First-principles data

AgGaSiSe4 (I-4), Sn on Ga's site by r²SCAN+rVV10 with HSE06 band edges => free-to-bound emission linewidth at 300 K (hole capture in charge state 0) 0.38 eV
Ga6 O14 Sr5 (P21/c), substitutional magnesium impurity at the gallium site (Mg_Ga), Wyckoff position 4e at (0.27, 0.09, 0.75) by r²SCAN with HSE06 band edges => FWHM at 300 K of the luminescence from electron capture by a centre of charge 0 0.72 eV
ordered ZnSe0.75S0.25 (R3m), substitutional nickel impurity at the zinc site (Ni_Zn), at (0, 0, 0.25), Wyckoff 3a by r²SCAN with HSE06 band edges => free-to-bound emission linewidth at 300 K (hole capture in charge state -1) 0.25 eV
t-LaNbO4, substitutional nitrogen impurity at the oxygen site (N_O) by r²SCAN with HSE06 band edges (remark: further charges may be stable) => FWHM at 300 K of the luminescence from electron capture by a centre of charge 0 0.66 eV
S2 Sr1 (I4/mcm), substitutional arsenic impurity at the sulfur site (As_S) by r²SCAN with HSE06 band edges => FWHM at 300 K of the luminescence from electron capture by a centre of charge 0 0.36 eV
Mo2 O9 Zn3 (P21/m), substitutional nitrogen impurity at the oxygen site (N_O), Wyckoff position 2e at (0.34, 0.25, 0.74) by r²SCAN with HSE06 band edges => FWHM at 300 K of the luminescence from electron capture by a centre of charge 0 0.65 eV
ordered Mg0.5Cd0.5Te (Cm), substitutional cobalt impurity at the magnesium site (Co_Mg), at (0.25, 0, 0.75), Wyckoff 2a by r²SCAN+rVV10 with HSE06 band edges => free-to-bound emission linewidth at 300 K (hole capture in charge state -1) 0.24 eV
brownmillerite Ca2Al2O5, vacancy on the oxygen sublattice (V_O), 8c site (0.01, 0.75, 0.24) by HSE06 (remark: further charges may be stable) => free-to-bound emission linewidth at 300 K (hole capture in charge state +1) 0.79 eV